r2SCAN meta-GGA predicts that tetragonal Pd12AuBi3 (space group P4/mmm) has a minimum Pd–Bi interatomic distance of 2.78 angstrom, a minimum Pd–Au interatomic distance of 2.82 angstrom and a closest Pd–Pd contact distance of 2.82 angstrom.

r2SCAN meta-GGA gives tetragonal SrMnFeP2 (space group I-4m2) an interband part of Im ε(ω) at a photon energy of 0.5 eV of 9.9, an interband part of Im ε(ω) at a photon energy of 0.75 eV of 12, an interband part of Im ε(ω) at a photon energy of 1 eV of 13, an interband part of Im ε(ω) at a photon energy of 1.25 eV of 9.8, an interband part of Im ε(ω) at a photon energy of 1.5 eV of 12 and an interband part of Im ε(ω) at a photon energy of 2 eV of 14.

r2SCAN + SOC predicts that Ca(NH3)(H5BN)2 (space group P21/c) has a valence-band spin splitting of 0.00 meV, a valence-band spin-splitting strength αv of 0.00 eV Å, a conduction-band spin splitting of 0.00 meV and a spin-splitting strength α in the conduction band of 0.00 eV Å.

r2SCAN meta-GGA predicts that Pd2AgSn8 (space group C2/m) has an interband part of Im ε(ω) at a photon energy of 3 eV of 13 and an interband part of Im ε(ω) at a photon energy of 5 eV of 5.0.

r2SCAN meta-GGA gives PdAu2Zn6 (space group C2/m) a worst-axis ρ0λ of 17.1 ×10⁻¹⁶ Ω m².

r2SCAN+rVV10 predicts that Ba3Ta2O7 (space group Cmmm) has a minimum Ta–O interatomic distance of 1.93 angstrom and a minimum Ba–O interatomic distance of 2.85 angstrom.

r2SCAN meta-GGA predicts that Ti3Mo3Ge2Si (space group P-62m) has an elastic tensor component C11 of 303 GPa, an elastic tensor component C12 of 154 GPa, an elastic tensor component C13 of 121 GPa, an elastic tensor component C33 of 273 GPa and an elastic tensor component C44 of 85.8 GPa.

r2SCAN meta-GGA predicts that hexagonal La6RuGa2 (space group P-62m) has an interband part of Im ε(ω) at a photon energy of 3 eV of 13 and an interband part of Im ε(ω) at a photon energy of 5 eV of 5.5.

HSE06 hybrid DFT gives orthorhombic Ho2YbSe4 (space group Pnma) (remark: 4f levels left out) a theoretical smallest direct gap of 1.00 eV.

r2SCAN meta-GGA predicts that monoclinic ordered Sn0.5Ge0.5F3 (space group C2/m) has a minimum Ge–F interatomic distance of 1.80 angstrom and a minimum Sn–F interatomic distance of 2.49 angstrom.

r2SCAN meta-GGA predicts that monoclinic SrNb2V2O11 (space group Cm) has an average net Bader charge per Sr atom of 1.70 e, an average net Bader charge per Nb atom of 2.95 e, an average net Bader charge per V atom of 2.28 e and an average net Bader charge per O atom of -1.11 e.

HSE06 hybrid DFT gives tetragonal AgCu2MnSe4 (space group I-42m) a theoretical band gap Eg of 0.00 eV.

r2SCAN+rVV10 gives monoclinic ScPaI6 (space group C2/m) a distance to the convex hull of 71 meV atom⁻¹, a cohesive energy per atom of 3.68 eV atom⁻¹, a D_calc of 5.32 g/cc and a ΔEf with SOC of -1.185 eV atom⁻¹.

r2SCAN meta-GGA gives monoclinic Sc2Mn2Si2C (space group C2/m) a K0 of 137 GPa.

r2SCAN meta-GGA predicts that orthorhombic Ti2Cu (space group Cmcm) has a Ti 3d electron count per atom (filled states) of 3.0, an occupied Ti 3d band centre relative to EF of -1.43 eV, a Cu 3d electron count per atom (filled states) of 9.7 and an occupied Cu 3d band centre relative to EF of -3.44 eV.

r2SCAN+rVV10 predicts that trigonal La3Te2S (space group P-3m1) has an average Bader volume of La of 24.2 Å³, an average Bader volume of Te of 41.4 Å³ and an average Bader volume of S of 29.1 Å³.

r2SCAN+rVV10 gives C14H4N4O2S2 (space group P21/c) a conduction-band effective mass of 4.60 m0.

r2SCAN+rVV10 predicts that monoclinic Tl3MnHf2Se6 (space group C2/m) has a worst-axis ρ0λ of 228 ×10⁻¹⁶ Ω m² and a current spin polarization of -14 %.

r2SCAN + SOC gives monoclinic C16H12N8PdPtS4 (space group C2/m) a valence-band spin splitting of 0.00 meV, a valence-band spin-splitting strength αv of 0.00 eV Å, a conduction-band spin splitting of 0.00 meV and a spin-splitting strength α in the conduction band of 0.00 eV Å.

r2SCAN meta-GGA gives VCoGa (space group P-62m) a V 3d electron count per atom (filled states) of 3.9, an occupied V 3d band centre relative to EF of -2.04 eV, a Co 3d electron count per atom (filled states) of 7.9, an occupied Co 3d band centre relative to EF of -2.06 eV, a Ga 4s electron count per atom (filled states) of 1.1 and an occupied Ga 4s band centre relative to EF of -7.70 eV.

r2SCAN meta-GGA predicts that the Mössbauer signal from 121Sb nuclei in monoclinic Sc6Sb2As3Te (space group C2/m) has a δ(Sb) relative to InSb of 1.32 mm/s, an electric quadrupole interaction parameter eQV_zz for antimony of 0.47 mm/s, a Vzz at the Sb nucleus of -1.08 ×10²¹ V/m² and an EFG asymmetry parameter η at the Sb site of 0.29.

r2SCAN meta-GGA predicts that triclinic KNa2P3O9 (space group P-1) has an average net Bader charge per K atom of 0.89 e, an average net Bader charge per Na atom of 0.91 e, an average net Bader charge per P atom of 3.84 e and an average net Bader charge per O atom of -1.58 e.

HSE06 hybrid DFT gives rhombohedral Tl3Y3HfS8 (space group R-3m) a theoretical smallest direct gap of 1.80 eV, a theoretical Eg (with SOC) of 1.75 eV and a theoretical smallest direct gap including spin–orbit coupling (SOC) of 1.75 eV.

r2SCAN+rVV10 predicts that monoclinic C6H4CdN4S2 (space group P2_1/m) has a Pugh ratio (K/G) of 2.09, a longitudinal wave velocity of 3.03 km s⁻¹, a transverse sound velocity of 1.64 km s⁻¹, a Debye sound velocity vD of 1.83 km s⁻¹, a Debye temperature (ΘD) of 228 K and a minimal lattice thermal conductivity (k_min) of 0.62 W m-1 K-1.

r2SCAN meta-GGA gives monoclinic Zr2MnGe2 (space group C2/m) a K0 of 124 GPa.

r2SCAN+rVV10 predicts that (NH4)2InF5 (space group C2/c) has a minimum N–H interatomic distance of 1.03 angstrom, a minimum H–F interatomic distance of 1.71 angstrom and a minimum In–F interatomic distance of 2.06 angstrom.

r2SCAN meta-GGA predicts that orthorhombic Rh6Zn5Al (space group Cmmm) has a spectral extent of optical hyperbolicity of 0.00 eV and a mean imaginary part of the interband dielectric function from 800 to 2500 nm of 14.

r2SCAN meta-GGA predicts that beta-LiAl has an unscreened Drude plasma energy of 2.61 eV, an energy of the lowest-lying plasmon of 13.57 eV, an αs (opaque sample) of 40 %, a visible light transmittance of a 10 nm film of 9 % and a mean imaginary part of the interband dielectric function from 800 to 2500 nm of 9.2.

r2SCAN meta-GGA gives tetragonal BaAu2ZnIn (space group I-4m2) (remark: metallic, and in good metals electrons carry most of the heat) an electronic thermal conductivity κe at room temperature estimated using the Wiedemann-Franz law of 26 W m-1 K-1, a Pugh ratio (K/G) of 4.44, a longitudinal wave velocity of 2.89 km s⁻¹, a transverse sound velocity of 1.20 km s⁻¹, a Debye sound velocity vD of 1.36 km s⁻¹, a Debye temperature (ΘD) of 139 K and a minimal lattice thermal conductivity (k_min) of 0.35 W m-1 K-1.

r2SCAN meta-GGA gives Bi2Cu2O2TeS (space group P4mm) a Bi 6s electron count per atom (filled states) of 1.8, an occupied Bi 6s band center relative to the valence band maximum of -10.62 eV, a Bi 6p electron count per atom (filled states) of 1.6, an occupied Bi 6p band center relative to the valence band maximum of -5.31 eV, a Cu 3d electron count per atom (filled states) of 9.8 and an occupied Cu 3d band center relative to the valence band maximum of -2.38 eV.

r2SCAN+rVV10 gives triclinic C2H6AuO2PS2 (space group P-1) a m*h,∥c of 0.26 m0.

r2SCAN meta-GGA gives orthorhombic MgRhIn2 (space group Cmcm) a formation energy from the elements of -0.40 eV atom⁻¹.